Simulation summary

Calculations on 27H-carborundum with MS1 yield a calculated minimum direct band gap of 3.525 eV. In the lab, SiC (3C, F-43m) shows a smallest direct gap of 6.0 eV (298 K).

Calculations on CN₂OSe₂ [P2₁2₁2₁] (at 4 GPa) with rev-vdW-DF2 (remark: doubtful: the cell isn't fully relaxed) yield a calculated minimum direct band gap of 0.765 eV.